[DFT-r2SCAN] orthorhombic Ta3W2Mo in Cmmm: average DOS within approximately ±0.4 eV of the Fermi level = 0.723 states/eV per atom
[DFT (LDA)] tetragonal FeCo3 in I4/mmm: magnetic moment = 1.78 μB/atom